Simulation summary

formula, system, theory, remark, result
gas-phase reaction MoOF4 + Si(OCH3)(OSiH3)3 → MoO(OSi(OSiH3)3)F3 + CH3F, second reactant: a molecular model of a methoxy group; surface modeled: silica, ωB97X-D3(BJ), "the new group bends back onto the metal, which a surface may not allow", S(products) − S(reactants) at 298 K and 1 bar -45.4 J/(mol K); zero-point energy correction to the reaction enthalpy 1.0 kJ/mol
perovskite CaTiO3, "(001) film clamped to the lattice of LaNiO3, space group P21/m, pseudocubic axes a ≤ b", r2SCAN+rVV10, this method missed its lab check; r2SCAN+rVV10 missed a lab check of how strain shifts anatase's soft mode, soft-mode frequency along the a axis 74 cm⁻¹; wavenumber of the soft transverse optical phonon polarised along b 84 cm⁻¹; soft-mode frequency (E ∥ c) 64 cm⁻¹; ratio of the soft-mode dielectric strength to the ionic permittivity along a 0.67; fraction of the b-axis ionic permittivity due to the soft mode 0.88; relative contribution of the soft mode to the lattice dielectric constant along c 0.94
SiO2/Si(001) (model 2), "Si dangling bond (backed by three Si, a centre of the Pb family) near the interface, 1.2 Å into the Si from interface 2, total charge 0, reaction: Si-H + H′2 → Si-H′ + HH′", HSE, one path at one site in one model; this method missed its lab check, saddle-point energy measured from the neutral passivated site and a gas-phase H2 molecule at infinite separation 2.88 eV; final-state energy EFS measured from the neutral passivated site and gas-phase H2 at infinite separation 0.36 eV
non-crystalline In–Ga–Zn oxide with [In]:[Ga]:[Zn] = 2:1:2, "Ga atom (bonded to 4 O; to 5 O without the defect; 3.04 Å from the defect) at interstitial H (charge -1; as H on metal; nearest metals Ga at 1.7 Å, In at 1.9 Å, In at 3.0 Å, Ga at 3.0 Å and In at 3.2 Å)", LAK on r2SCAN geometries, such values missed their lab check; a learned potential made the glass; usually not the lowest form at this charge, nuclear quadrupole coupling constant C_Q of ⁷¹Ga 32.3 MHz
otherwise H-covered 4H-SiC(000-1), "reaction SiHCl3(g) → SiHCl2* + Cl* (dissociative adsorption) at two neighbouring top atoms (bare C and bare C), 0.98 nm² slab cell", r2SCAN+rVV10, its electronic state is in doubt, zero-point vibrational contribution to the activation energy out of the adsorbed precursor state -0.03 eV; ΔZPE of the transition state relative to the separated reactants -0.02 eV
a-La2O3/a-SiO2 stack, O atom (bonded to 2 Si at 1.59 to 1.60 Å with an angle of 148°; 5.6 Å into the amorphous SiO2 from the interface) in a stack, HSE06 ΔSCF, atoms' shifts narrowly missed their lab check; one small model of the interface; includes this model's interface dipole, ΔBE(O 1s) vs. the amorphous La2O3 interior mean 4.28 eV
DMAC (AlMe2Cl) on bare MgO(100), "non-dissociative adsorption, θ = 0.71 nm⁻²", HSE06-D3//r2SCAN+rVV10, "not checked against measurements; counts from the monomer, though the vapour can be largely dimers", "adsorption energy, defined as E(adsorbate/surface) − E(surface) − E(free adsorbate) -2.61 eV"
pristine (0001) facet of Ru, "ordered monolayer of the carboxylic acid C13H26O2 (R-COOH → RCOO* + ½ H2, R = dodecyl), 1-molecule cell, 5.29 molecules/nm²", optB88-vdW on rev-vdW-DF2 geometries, not checked against measurements; noisy by about 0.05 eV, substrate work function before coating 5.31 eV